Simulation summary

When Ge1 Mn2 Nb1 (Ama2, orthorhombic) is calculated with PBEsol, the formation energy is -0.19 eV/atom.